First-principles data

diffusion of the Al self-interstitial along the Σ3 (111)[1-10] symmetric tilt grain boundary in CsCl-type RuAl; DFT (r2SCAN) (remark: not checked against measurements; the defect's lowest form includes an antisite, and might come apart; a path might leave an antisite behind); lowest-direction migration energy relative to bulk: 1.37 eV; migration barrier in the easiest direction minus the bulk's, plus the segregation energy: -2.54 eV